{"formula": "vacancy-ordered double perovskite Cs2SnCl6", "sg": "Fm-3m", "case": "electrons", "xc": "r²SCAN with spin–orbit coupling", "highest power factor over relaxation time (300 K) [×10¹⁰ W/(m K² s)]": 3.0, "highest power factor over relaxation time (600 K) [×10¹⁰ W/(m K² s)]": 8.0, "highest power factor over relaxation time (900 K) [×10¹⁰ W/(m K² s)]": 13}